DFT results

In3AlO6 (space group Cm)
functional: DFT-PBEsol
remark: doubtful
β (conventional cell): 97.78 °
mean first-shell distance ⟨R⟩ for the In site: 2.146 Å

MoRuN2 (space group C2/c)
functional: DFT-PBE
β (conventional cell): 90.64 °